r2SCAN gives Mg$_{9}$Pd$_{11}$Ga$_{4}$ in Cmmm a D(E$_{F}$) of 0.28 per eV per atom.

r2SCAN gives ScRh$_{5}$Ga$_{4}$ in P4/mmm a D(E$_{F}$) of 0.36 per eV per atom.

r2SCAN+U gives Sr$_{3}$Co$_{2}$O$_{6}$ in C2 a D(E$_{F}$) of 0.069 per eV per atom.

r2SCAN gives MgCr$_{4}$S$_{8}$ in R$\bar{3}$m a D(E$_{F}$) of 0.33 per eV per atom.

r2SCAN gives Y$_{3}$CuGe$_{3}$ in C2/m a D(E$_{F}$) of 0.34 per eV per atom.

r2SCAN predicts that Mg$_{2}$RhPt$_{9}$ in P4/mmm has a D(E$_{F}$) of 0.87 per eV per atom.

r2SCAN predicts that Au$_{3}$GaSn$_{2}$ in I4/mmm has a D(E$_{F}$) of 0.38 per eV per atom.

r2SCAN predicts that Ba$_{2}$Ir$_{4}$In$_{13}$ in Cmc2$_{1}$ has a D(E$_{F}$) of 0.29 per eV per atom.

r2SCAN gives Ca$_{2}$MgNiGa$_{6}$ in P$\bar{3}$m1 a D(E$_{F}$) of 0.37 per eV per atom.

r2SCAN gives HfMnFe in Imma a D(E$_{F}$) of 0.57 per eV per atom.

r2SCAN gives Y4RhSeS2 in P2/m a D(E$_{F}$) of 0.61 per eV per atom.

r2SCAN gives Ni$_{4}$CuZn$_{7}$ in P$\bar{1}$ a D(E$_{F}$) of 0.41 per eV per atom.